Calculated properties

At the EAM (force field) level, the (0001) surface of Fe7Ni2 (space group P-3m1) (21.9 Å film) shows a surface energy per unit area of 2.05 J/m².

According to PET-OMAD-S (machine-learned potential), a (10-10) slab of Pd7Cu4Ga (space group P-3m1, no. 164) (7.3 Å film) has a surface energy per unit area of 1.61 J/m².

According to r²SCAN, a neutral vacancy on the Sr sublattice (site 1 of 2) in Sr3TiAl2O9 (space group P-3m1, no. 164) (45-atom cell) has a mean density of states in a window of roughly ±0.4 eV centred on EF of 0.664 states/eV per atom.

According to HSE06, a (101) slab of VPd3Cu2 (space group P4/mmm, no. 123) (13.2 Å film) (remark: doubtful: it includes the strain energy of another functional's geometry) has a surface energy per unit area of 1.63 J/m².

At the r²SCAN level, a (11-20) slab of Ba4N2HBr (space group R-3m, no. 166) (8.0 Å film) shows a surface energy per unit area of 0.38 J/m².

According to HSE06, a (100) slab of AgCl (space group P42/mnm, no. 136) (10.6 Å film) (remark: doubtful: it includes the strain energy of another functional's geometry) has a surface energy per unit area of 0.12 J/m².

At the LDA level, a (100) slab of NiHfAs2 (space group P4/nmm, no. 129) (9.5 Å film) shows a mean density of states in a window of roughly ±0.2 eV centred on EF of 0.694 states/eV per atom.

According to r2SCAN-L, a Ta atom occupying a Ba lattice site in cubic BaFeO3 (space group Pm-3m, no. 221) (1 in 8) (remark: doubtful) has a net spin magnetization integrated over the cell of 28.26 μB.

At the SCAN+rVV10 level, a neutral vacancy on the H sublattice (1-fold site) in KH3Cu2P2O8F2 (space group C2/m, no. 12) (36-atom cell, from the pure elements) (remark: doubtful: it includes the strain energy of another functional's geometry) shows a formation enthalpy of 2.12 eV.

According to HSE06, a neutral vacancy on the Nb sublattice (site 7 of 7) in Nb13W3 (space group Amm2, no. 38) (32-atom cell) has a mean density of states in a window of roughly ±0.4 eV centred on EF of 0.925 states/eV per atom.

At the HSE06 level, YNiP2 (space group I-4m2, no. 119) shows a mean density of states in a window of roughly ±0.4 eV centred on EF of 0.252 states/eV per atom.

At the BLYP level, YIrSi3 (space group I4mm, no. 107) (remark: doubtful: it includes the strain energy of another functional's geometry) shows an enthalpy of formation of -0.59 eV atom⁻¹.

According to WC, Ag4Cu2Ni3 (space group Cm, no. 8) (remark: doubtful: it includes the strain energy of another functional's geometry) has an enthalpy of mixing ΔH_mix from the C2/m end members Ag4Cu5 and Ag4Ni5 of 19.68 meV per atom.

At the r²SCAN level, a Mo atom occupying a W lattice site in Co2WSi2 (space group I4/mmm, no. 139) (1 in 5) shows a mean density of states in a window of roughly ±0.4 eV centred on EF of 0.654 states/eV per atom.

At the LDA level, a neutral vacancy on the As sublattice (site 2 of 5) in In8P3As5 (space group P3m1, no. 156) (48-atom cell) (remark: doubtful) shows a net spin magnetization integrated over the cell of 0.290 μB and a largest on-site spin moment of 0.048 μB.

According to PBEsol, Rh substituting for Pd in LaPd2F8 (space group C2/m) (1 in 6) has a net spin magnetization integrated over the cell of 0.018 μB and a largest on-site spin moment of 0.358 μB.

At the r2SCAN+SOC level, La3Zn2Al (space group P4/mmm, no. 123) shows a volume per atom of 26.9 Å^3/atom.

At the PET-OMat-S (machine-learned potential) level, Mo4InGeC2 (space group P-6m2, no. 187) (remark: without LO-TO splitting) shows a highest Γ-point phonon frequency of 575 cm⁻¹.

At the LDA level, a neutral Mg antisite on the Ga site in MgGaAlO4 (space group Cm, no. 8) (28-atom cell) shows a net spin magnetization integrated over the cell of 0.995 μB and a largest on-site spin moment of 0.197 μB.

According to MACE-MPA-0 (machine-learned potential), a neutral vacancy on the Sb sublattice in Zr6BiSb (space group Pm-3, no. 200) (32-atom cell, from the pure elements) has a formation enthalpy of 4.07 eV.

According to r²SCAN, NbSnS3Se (space group Ima2, no. 46) has a mean density of states in a window of roughly ±0.4 eV centred on EF of 0.347 states/eV per atom.

According to HSE06, a (110) slab of MgRuNiGa (space group F-43m, no. 216) (6.3 Å film) has a calculated E_gap of 0.00 eV.

According to r2SCAN+SOC, a neutral vacancy on the Bi sublattice in Zr10Ga3Bi3 (space group P-62m, no. 189) (32-atom cell, from the pure elements) (remark: doubtful: it includes the strain energy of another functional's geometry) has a formation enthalpy of 3.21 eV.

At the r2SCAN+SOC level, Ti5CuSb2 (space group I4/mcm, no. 140) shows a mean density of states in a window of roughly ±0.4 eV centred on EF of 1.057 states/eV per atom.